Simulation summary

| Compound | Method | Remark | Electronic reaction energy [eV] | Reaction free energy with each gas at 1 bar (200 °C) [eV] | Reaction free energy with each gas at 1 bar (300 °C) [eV] | Reaction free energy with each gas at 1 bar (400 °C) [eV] |
|---|---|---|---|---|---|---|
| reaction Ru(CH3)Cp(CO)2(g) + 3 HCHO(g) → Ru(s) + 3 C2H2(g) + 5 CO(g) + 4 H2(g) | r²SCAN+rVV10//rev-vdW-DF2 | this method missed its lab check, putting depositions too far uphill | 10.45 | 4.00 | 2.88 | 1.76 |
| Mo(s) growth from the gas-phase reactants MoI4 + 2 H2 with 4 HI as the gaseous by-product | r²SCAN+rVV10//rev-vdW-DF2 | this method missed its lab check, putting depositions too far uphill | 1.35 | 0.62 | 0.48 | 0.36 |
| reaction 1/2 [RhCl(CO)2]2(g) → Rh(s) + 2 CO(g) + Cl(g) | r²SCAN+rVV10//rev-vdW-DF2 | this method missed its lab check, putting depositions too far uphill | 4.02 | 2.34 | 2.02 | 1.70 |